Calculated properties

1. Cs2TaBiO6 (space group Fm-3m): MACE-MPA-0 (machine-learned potential) longitudinal speed of sound in a polycrystal 3.961 km/s, transverse speed of sound in a polycrystal 2.681 km/s, elastic Debye temperature 345.1 K
2. BaSr2CaS4 (space group Cmmm): PBEsol longitudinal speed of sound in a polycrystal 5.082 km/s, transverse speed of sound in a polycrystal 2.958 km/s, elastic Debye temperature 326.9 K
3. Ca2Rh (space group Fm-3m): PET-OMAD-S (machine-learned potential) longitudinal speed of sound in a polycrystal 4.158 km/s, transverse speed of sound in a polycrystal 2.048 km/s, elastic Debye temperature 230.3 K
4. La3Zn3Si2Ge (space group R32): HSE06 longitudinal speed of sound in a polycrystal 5.183 km/s, transverse speed of sound in a polycrystal 3.223 km/s, elastic Debye temperature 372.5 K
5. Hf3TiMo2Pt2 (space group I4mm): PBEsol longitudinal speed of sound in a polycrystal 4.415 km/s, transverse speed of sound in a polycrystal 2.141 km/s, elastic Debye temperature 278.2 K
6. V6AgNi (space group Pm-3): PET-OMat-S (machine-learned potential) longitudinal speed of sound in a polycrystal 6.089 km/s, transverse speed of sound in a polycrystal 3.136 km/s, elastic Debye temperature 438.1 K
7. WVGeSi3 (space group Amm2): PBEsol longitudinal speed of sound in a polycrystal 7.130 km/s, transverse speed of sound in a polycrystal 4.444 km/s, elastic Debye temperature 614.2 K
8. BaRaCaSO6 (space group F-43m): PET-MAD-S 1.6 (machine-learned potential) longitudinal speed of sound in a polycrystal 5.965 km/s, transverse speed of sound in a polycrystal 3.533 km/s, elastic Debye temperature 494.8 K